Calculated properties

crystal  symmetry  functional  remark  formation energy per atom [eV atom⁻¹]
Ti3PtZn2  P-3m1  PET-OMat-S (machine-learned potential)  -  -0.41
BaAgCu  P$\bar{6}$m2  LDA  -  -0.08
half-Heusler NaMgP  F-43m  PBEsol  -  -0.52
NbAl  Cmcm  PBEsol  -  -0.24
Y2GaSi2  Immm  PET-MAD-S 1.6 (machine-learned potential)  -  -0.74
Mg$_2$CdZn$_2$Se$_5$  R3m  vdW-DF-cx  doubtful: it includes the strain energy of another functional's geometry  -0.85
LaAgO$_2$  P6$_3$/mmc  WC  -  -2.30
Nb2W3Ta4  P-3m1  r2SCAN  -  -0.06